Simulation summary

Y₄HfC₃N₂ (Cm); PET-OMat-S (machine-learned potential); highest zone-centre vibration of the computed cell 506.7 cm⁻¹; energy of mixing from Y4HfN5 and Y4HfC5 in the I4/m structure -4.862 meV/atom
Zr₁₀Ga₂Cd₃In (Fmm2); PET-OMat-S (machine-learned potential); highest zone-centre vibration of the computed cell 208.9 cm⁻¹; energy of mixing from Zr5GaCd2 and Zr5GaIn2 in the I4/mcm structure 0.050 meV/atom
Tl4ZnHgSn2S8 (P2); PET-OMat-S (machine-learned potential); highest zone-centre vibration of the computed cell 326.2 cm⁻¹; energy of mixing from Tl2HgSnS4 and Tl2ZnSnS4 in the C2 structure 7.387 meV/atom
Li4LaSb3O8 (I4mm); SevenNet-0 (machine-learned potential); highest zone-centre vibration of the computed cell 727.7 cm⁻¹
As₃PSe₆ (Cm); PET-OMat-S+D3(BJ) (machine-learned potential); highest zone-centre vibration of the computed cell 354.6 cm⁻¹
PdPtNi₆B₄ (Amm2); PET-OMat-S (machine-learned potential); highest zone-centre vibration of the computed cell 572.9 cm⁻¹; energy of mixing from PdNi3B2 and PtNi3B2 in the Fmm2 structure -0.366 meV/atom
ordered MgS₀.₅Se₀.₅ (Pmn2₁); PBEsol; highest zone-centre vibration of the computed cell 341.4 cm⁻¹
SrPb3Ba2B2N6 (I4mm); PET-MAD-S 1.6 (machine-learned potential); highest zone-centre vibration of the computed cell 1650 cm⁻¹
ordered In₀.₅Ga₀.₅Te₀.₂₅S₀.₇₅ (Fmm2); PBEsol; highest zone-centre vibration of the computed cell 363.8 cm⁻¹
Rb₂SnBr₂Cl₄ (I4/mmm); PBEsol; highest zone-centre vibration of the computed cell 292.2 cm⁻¹; energy of mixing from Rb2SnBr6 and Rb2SnCl6 in the Fm-3m structure 3.785 meV/atom
Ca₂ScCuO₆ (Fm3̄m); SevenNet-0 (machine-learned potential); highest zone-centre vibration of the computed cell 768.8 cm⁻¹
Ba3Ag3AlCd2Ge6 (F222); PET-OMAD-S (machine-learned potential); highest zone-centre vibration of the computed cell 248.2 cm⁻¹; energy of mixing from BaAgAlGe2 and BaAgCdGe2 in the I-4m2 structure -7.017 meV/atom
Sr₅Nb₂V₂O₁₅ (P3m1); PET-OMAD-S (machine-learned potential); highest zone-centre vibration of the computed cell 863.7 cm⁻¹
Ba₂IrCuS₄O₂ (C2/m); MACE-MPA-0 (machine-learned potential); highest zone-centre vibration of the computed cell 491.2 cm⁻¹
KAlSeTe (I2₁2₁2₁); PET-OMAD-S (machine-learned potential); highest zone-centre vibration of the computed cell 367.1 cm⁻¹
BaSeAsPO₈ (Cm); SevenNet-0 (machine-learned potential); highest zone-centre vibration of the computed cell 1056 cm⁻¹